Calculated properties

| Compound | Method | Remark | Result |
|---|---|---|---|
| Dy0.9Si0.1O1.55–4H-SiC interface | r2SCAN meta-GGA | a learned potential made the glass | insulator density 7.608 g/cm³; insulator's optical permittivity 3.649 |
| Zr5Pb3 in contact with Ge(001) | r2SCAN with HSE06 band edges | this method failed its lab check | electron barrier 0.43 eV; hole barrier 0.22 eV |
| polar orthorhombic hafnia-type ZrO2(100)–TiN(001) interface | r2SCAN+rVV10 | this method failed a lab check: a work of adhesion's change between two substrates | work of separation 1.76 J/m²; work of adhesion (at most twice the metal's surface energy) 1.76 J/m²; contact angle 91 degrees |
| Al0.9375Ga0.0625As/GaP0.5625Sb0.4375 heterojunction on GaAs(001) | HSE06 + spin-orbit coupling | - | electron barrier from the first layer into the second 0.249 eV; hole barrier from the first layer into the second -0.874 eV; calculated first layer's gap 1.968 eV; calculated second layer's gap 1.343 eV |
| Fm-3m Pt(100) on I41/a SrMoO4(001) | r2SCAN+rVV10 | this method failed a lab check: work of separation | work of separation 0.85 J/m² |
| Zn0.625Mg0.375S0.375Se0.625/Cd0.4375Mg0.5625S0.8125Se0.1875 heterojunction on GaAs(001) | HSE06 + spin-orbit coupling | - | electron barrier from the first layer into the second -0.346 eV; hole barrier from the first layer into the second 0.399 eV; calculated first layer's gap 2.952 eV; calculated second layer's gap 3.005 eV |
| Pmmn Cu3Sn(100) on R-3m RbErS2(10-14) | r2SCAN+rVV10 | - | shortest distance across 2.35 Å; interface dipole 1.63 eV |
| I-42d CuAlS2(103)/Pnma Sr2Ge(100) heterojunction | r2SCAN+rVV10 with HSE06 band edges | - | valence offset (film less substrate) -1.15 eV; conduction offset (film less substrate) 1.20 eV |
| 1L-PtSeS/1L-PdSe2 | HSE06 with r2SCAN's spin-orbit shift | - | calculated lower sheet's gap 2.252 eV; calculated upper sheet's gap 2.111 eV |
| Al in contact with GaAs(110) | r2SCAN meta-GGA | - | interface energy 0.57 J/m² |
| MgTiO3(0001)–Au(111) interface | r2SCAN+rVV10 | this method failed a lab check: a work of adhesion's change between two substrates | work of separation 0.73 J/m²; work of adhesion (at most twice the metal's surface energy) 0.73 J/m²; contact angle 114 degrees |
| Hg0.125Zn0.875S0.3125Se0.6875/Zn0.4375Cd0.5625S heterojunction on Zn0.4375Cd0.5625S(001) | HSE06 + spin-orbit coupling | - | electron barrier from the first layer into the second -0.155 eV; hole barrier from the first layer into the second 0.631 eV; calculated first layer's gap 2.036 eV; calculated second layer's gap 2.512 eV |
| Pm-3m Ni3Ge(110) on P-62m Pd2Si(10-10) | r2SCAN+rVV10 | - | work of separation 4.11 J/m²; shortest distance across 2.26 Å; contact potential -0.14 eV |
| Li2CO3(001)–Bi(0001) interface | r2SCAN+rVV10 with HSE06 band edges | - | electron barrier 3.43 eV |
| TaIr in contact with Cd2SeTe(110) | r2SCAN with HSE06 band edges | this method failed its lab check | electron barrier -0.36 eV; hole barrier 1.46 eV |
| P4/mbm Mo3B2(110) on Fm-3m Rb2S(110) | r2SCAN+rVV10 | this method failed a lab check: work of separation | work of separation 1.26 J/m² |
| In0.3125Ga0.6875As/In0.875Al0.125As on InP(001) | HSE06 + spin-orbit coupling | - | electron barrier from the first layer into the second -0.019 eV; hole barrier from the first layer into the second 0.030 eV; calculated first layer's gap 0.589 eV; calculated second layer's gap 0.600 eV |
| Co(0001) on TiO2-ended SrTiO3(001) (cubic perovskite structure) | r2SCAN+rVV10 with HSE06 band edges | - | electron barrier 0.39 eV |
| R-3m RbSmO2(0001) on R-3m GeSb2Te4(0001) | r2SCAN+rVV10 | - | work of separation 0.29 J/m²; shortest distance across 3.72 Å; interface dipole -2.38 eV |
| ZrO2/PbTi interface | r2SCAN meta-GGA | a learned potential made the glass; this method failed a lab check: effective work function on HfO₂ | effective work function 3.887 eV |
| Tl(0001)–ML BiOBr interface | r2SCAN+rVV10 with HSE06 band edges | this method failed a lab check: a barrier's change between two contacts, against spectra | hole barrier 3.636 eV |
| Ti in contact with 6H-SiC(000-1) | r2SCAN meta-GGA | - | interface energy -1.50 J/m² |
| P63/mmc Na3P(0001)/I4/mmm SrO2(001) heterojunction | r2SCAN+rVV10 with HSE06 band edges | - | valence offset (film less substrate) 2.91 eV; conduction offset (film less substrate) -0.64 eV |
| VRh3 on GaN(000-1) | r2SCAN with HSE06 band edges | this method failed its lab check | electron barrier 1.00 eV; hole barrier 2.16 eV |